DFT results

We ran harmonic transition-state theory on rev-vdW-DF2 on SiH$_3$N(CH$_3$)$_2$(a) → SiH$_2$N(CH$_3$)$_2$(a) + H(a) on the (110) face of CsCl-prototype RuSi terminated by both Ru and Si (remark: this method missed its lab check on barriers; the saddle has no imaginary mode on a rigid slab; it probably has a faster way to split) and found that its log10(k$_1$/s⁻¹), forward step, T = 200 °C is 12.0, its log10(k$_1$/s⁻¹), forward step, T = 300 °C is 12.2, its log10(k$_1$/s⁻¹), forward step, T = 400 °C is 12.3, its log10 of the reverse rate constant in s⁻¹ at 300 °C, per site at unit coverages is 11.1 and its log10 γ at 300 °C, γ = reaction probability per gas-surface collision is 0.0.

When a surface Zn atom (bonded to 3 O, and to C of the adsorbate; 1.0 Å below the adsorbate-free surface's top heavy atom) beside intact adsorbed AlEt3 on bare amorphous InGaZnO4 (coverage 0.86 per nm²) is calculated with r2SCAN ΔSCF on r2SCAN+rVV10 geometries (remark: its lab check passed, but had no case like this; one small patch, and a learned potential made the glass; at best metastable, as a reacted form is lower), the Zn 2p3/2 BE shift from the substrate signal is 0.67 eV, the initial-state part of BE(Zn 2p3/2) − BE(substrate Zn 2p3/2) is 0.72 eV and the screening component of the substrate-referenced zinc 2p3/2 binding-energy shift is -0.05 eV.

We ran r2SCAN+rVV10 on one H2 molecule in a-SiOC (9 at.% C, H-free, Si$_{42}$C$_{10}$O$_{64}$ supercell) (at one cell's bottleneck, in a ring of 12 Si, 1 C and 11 O atoms, centred 2.84 Å from the nearest atom of the undisturbed glass, closest contact H to O 2.49 Å) (remark: not checked against measurements; the glass is a bond-switching model) and found that its permeation barrier (highest point on the lowest-barrier path through the glass, relative to the free gas) is -0.06 eV, its migration barrier from the lowest-energy site to the highest saddle point on the most favorable path through the glass is 0.07 eV and its zero-point energy correction to the permeation barrier is 0.06 eV.

When gaseous ZnMe(StBu) (name: (tert-butanethiolato)(methyl)zinc) is calculated with ωB97X-D3(BJ), the Zn–C distance (center to ligand) is 1.938 angstrom, the r(Zn-S) is 2.165 angstrom and the θ_C-Zn-S is 180 °.

We ran r2SCAN+rVV10 on a substrate-free HfO$_2$ film 8 cation layers thick, cut parallel to the ($\bar{1}$01) plane of the monoclinic P21/c crystal (with 2 H2O taken up on each face per 35 Å² cell) (remark: not checked against measurements) and found that its expansion (+) or contraction (−) of the 1–2 cation layer spacing relative to bulk (numbering starts at the outermost layer, both faces averaged) is -4.0 %, its expansion (+) or contraction (−) of the 2–3 cation layer spacing relative to bulk (numbering starts at the outermost layer, both faces averaged) is 1.9 %, its expansion (+) or contraction (−) of the 3–4 cation layer spacing relative to bulk (numbering starts at the outermost layer, both faces averaged) is 0.2 % and its expansion (+) or contraction (−) of the 4–5 cation layer spacing relative to bulk (numbering starts at the outermost layer, both faces averaged) is 0.0 %.

When V_O in TiN(001)/m-HfO$_2$(010)/TiN(001) with 7.5×10¹⁴ cm⁻² extra O (4.1 Å from the electrode's outer plane at interface 1, in the monoclinic HfO2, at a site bonded to 3 Hf, 9.4×10¹³ per cm²) is calculated with HSE06 hybrid DFT (remark: one site in one model; the defect moves or rebonds away from this site; includes another atom's leaving its site; only metastable here; includes a wider rearrangement of the stack; only its sign was checked against measurements), the change in electron barrier height, ΔΦ$_B$,n (positive = higher EWF) is -0.26 eV.

When MoOCl4 adsorbed on α-quartz SiO2(0001) with 9.7 geminal silanols per nm² (coverage 0.70 per nm², intact) is calculated with CCSD(T)-corrected RPA+rSE//r2SCAN+rVV10 (remark: not checked against measurements), the E$_{ad}$ (negative values indicate attraction to the surface) is -0.74 eV.

We ran B2GP-PLYP-D3(BJ)//ωB97X-D3(BJ) on the gas-phase dissociative electron attachment e⁻ + i-C3F7 → C3F6⁻ + F (parent molecule: heptafluoroisopropyl radical) (remark: not checked against measurements) and found that its minimum energy thermochemically required for the reaction at 0 K is 2.51 eV.

We ran ωB97M(2) with measured sublimation enthalpies and rev-vdW-DF2's formation energy of the solid on the reaction Ti(N(CH3)2)2Cl2(g) + 2 SiH3CH3(g) → TiSi2(s) + 2 CH3NCH2(g) + 2 H2(g) + 2 CH4(g) + 2 HCl(g) (remark: the same calculation in ωB97M-V missed its lab check) and found that its reaction enthalpy at 298 K is 3.04 eV.

We ran r2SCAN-D4//ωB97X-D3(BJ) on gaseous Hf(EtCp)(NMe2)2⁻ (singlet, anion of: bis(dimethylamido)(ethylcyclopentadienyl)hafnium) (remark: more diffuse functions might bind the anion more) and found that its triplet energy relative to the singlet (without ZPE) is 0.28 eV.

When the polar Pca2₁ phase of Hf$_{0.5}$Zr$_{0.5}$O$_2$ with 12.5 cat.% Y and 12.5 cat.% Nb (stress-free, one quasi-random Hf12Zr12Y4Nb4O64 cell, uniform polarization reversal through the tetragonal structure) is calculated with DFT-LDA (remark: not checked against measurements), the ΔE$_{sw}$ (switching barrier) is 34.8 meV per formula unit, the energy difference between the reversed and initial states at fixed dopant positions is -3.5 meV per formula unit and the switched charge density along c divided by two (P$_s$) is 56.1 μC/cm2.

When the Σ3 (77-5)/(-1 -1 11)[1-10] asymmetric tilt grain boundary in fcc Cu is calculated with RPBE (remark: not checked against measurements; may depend on the cell's size), the separation energy is 1.99 J m-2.

We ran r2SCAN+rVV10 on scandium-doped HfO$_2$, monoclinic P21/c polymorph, 18.8% cation-site substitution, 4.69% of O sites vacant as compensation (stress-free, one quasi-random Hf26Sc6O61 cell) and found that its Sc effective coordination number is 6.0, its average bond length of Sc is 2.117 angstrom, its Hf effective coordination number is 6.5, its average bond length of Hf is 2.117 angstrom, its O effective coordination number is 3.4 and its average bond length of O is 2.118 angstrom.

When the reaction H* + H* → H2(g) (recombinative desorption) at an adatom and the nearest rest atom (N-H and Ga-H) on H-covered GaN(0001) surface with (2×2) periodicity and N adatoms (1.05 nm² cell) is calculated with r2SCAN+rVV10 (remark: not checked against measurements), the energy of reaction to the separated products is 3.05 eV, the reaction energy with products still adsorbed is 2.87 eV and the product desorption energy is 0.17 eV.

When magnesia [Fm$\bar{3}$m] (in shear on (110) along [001], other stresses relaxed) is calculated with r2SCAN meta-GGA (remark: past the first instability in r2SCAN), the d$_{min}$(Mg–O) at peak stress (neighbor pairs of the unstrained lattice) is 2.03 angstrom and the longest Mg-O distance at maximum stress among pairs that are neighbours in the undeformed lattice is 2.23 angstrom.

When the initial uptake of MoO2Cl2 after the inhibitor 3-hexyne (100 Pa; a full layer wherever it stays) on bare (001) face of TiSi$_2$ in the C54 structure versus a-HfO$_2$ with an areal OH density of 6.7 nm⁻² (precursor at 10 Pa) is calculated with transition-state theory on rev-vdW-DF2//r2SCAN+rVV10 (no better than guessing on published processes) (remark: this method missed its lab check on sticking probabilities; first steps on ideal surfaces, not a film's selectivity; one patch of a glass that a learned potential made; the limits are for a further step that takes 1 s or no time; the slab has a lower form; this approach missed its lab check on selectivity; uptake on TiSi2(001) may be too high), the lower bound on log₁₀(r_TiSi$_2$(001)/r_HfO$_2$) at 550 °C is -6.7 and the log10 of the TiSi$_2$(001)/HfO$_2$ uptake rate ratio, upper limit, at 550 °C is 0.4.

When adsorbed C$_2$H$_4$ on the NH-terminated TiN(111) surface, with NH groups occupying all of the next N positions (coverage 1.08 per nm², intact) is calculated with r2SCAN+rVV10 (remark: an idealized termination), the Q$_{Bader}$(adsorbate), net is 0.00 e and the work function change upon adsorption is 0.01 eV.

We ran RPBE on the exchange of a solute Ti atom with a neighboring Ru vacancy in ruthenium metal [P6$_3$/mmc] (2.64 Å jump with fractional vector 0.33, 0.67, 0.5) (remark: not checked against measurements) and found that its activation barrier for the jump is 0.66 eV.

When iPrOH adsorbed on Si0.5Ge0.5(100)-(2×1), with one H on each dimer atom (coverage 0.82 per nm², intact) is calculated with r2SCAN+rVV10 (remark: one random arrangement of the alloy), the min. nonbonded d(H···Ge), H in adsorbate, Ge in surface is 2.94 angstrom.

When Cu in an interstitial position neighboring a Zn substitutional (Cu$_{i}$–Zn$_{Si}$) in silicon (charge 0, spin 1/2, about Cs symmetry, nucleus: Si with 4 Si at 2.35 to 2.36 Å, 3.81 Å from the atom with the most spin, mean of 2 alike) is calculated with DD-PBE0 on HSE06 geometries, the Voronoi spin population of the atom is 0.016 electrons.

When the electron-attachment-induced fragmentation of vapor-phase TiClBr$_2$ into TiClBr⁻ and neutral Br is calculated with B2GP-PLYP-D3(BJ)//ωB97X-D3(BJ) (remark: not checked against measurements; a ground state's spin is unsure), the minimum energy thermochemically required for the reaction at 0 K is 2.55 eV.

We ran transition-state theory on optB88-vdW//r2SCAN+rVV10 on tricarbonyl(cycloheptatriene)molybdenum adsorbed on a full inhibitor layer of butylphosphonic acid (bound by BuPO3H2 + OH* → PC4H10O3* + H2O; 5.4 per nm²) on non-crystalline Al$_2$O$_3$ with 7.2 surface OH groups per square nanometer (1.11 nm² cell, gas at 10 Pa) (remark: not checked against measurements; one patch of a glass that a learned potential made; the reference layer relaxed to a lower form; the slab has a lower form; with estimated vibrations) and found that its log10(equilibrium coverage) of the molecularly adsorbed species at 250 °C, as a fraction of sites and with reactions neglected is -5.7.

When COOH* → CO* + OH* on the Sc/Si-terminated ScSi(010) surface (lattice parameters c < a < b) is calculated with rev-vdW-DF2 (remark: not checked against measurements; the program warned about an electronic state), the reaction energy for separately adsorbed reactants and products is -1.35 eV.

When ring-C6 adsorbed on Al-terminated θ-CuAl2(001) (ring-C6: a ring of bare carbon atoms) is calculated with optB88-vdW//rev-vdW-DF2 (remark: the same calculation in rev-vdW-DF2 missed its lab check; the surface itself rearranges), the E$_f$ (vs. CH$_4$(g), H$_2$(g)) is 11.29 eV.